Computed values

OH-terminated amorphous SiO2 (4.1 OH nm⁻²), (diethylamino)trimethylsilane adsorbed, 1.45 nm² supercell; optB88-vdW//r²SCAN+rVV10 (remark: not checked against measurements; one patch of a glass that a learned potential made; the slab has a lower form); molecular ΔE_ads (negative for binding): -1.25 eV